{"compound": "Ba substitutional at the Mo site of freestanding single-layer 2H-MoS2", "method": "r2SCAN+rVV10", "remark": "such values missed their lab check", "(-2/-1) defect level above the top of the valence band [eV]": 2.00, "(-2/-1) defect level below the bottom of the conduction band [eV]": -0.23, "charge-state transition energy E(-1/-2) on the absolute vacuum scale [eV]": -4.16}
{"compound": "otherwise clean, siloxane-terminated (0001) surface of α-quartz SiO2 at an adsorbed HF coverage of 3.5 nm⁻²", "system": "1.44 nm² surface cell", "method": "HSE06//r2SCAN+rVV10", "remark": "a rebuilt layer, which a real surface needn't reach", "highest occupied state of the slab's upper half relative to the vacuum level [eV]": -9.30, "E_CBM − E_vac for the slab's top half [eV]": -1.68}